Simulation summary

[r²SCAN ΔSCF on r²SCAN+rVV10 geometries] hydroxylated wurtzite ZnO(0001), with 5.6 bridging OH per nm², surface Zn atom (bonded to 5 O; 1.1 Å below the surface's top heavy atom; one of 6 alike) (remark: the slab has an unscreened polarization field): final-state (screening) contribution to the Zn 2p3/2 binding energy shift from the substrate line = 0.36 eV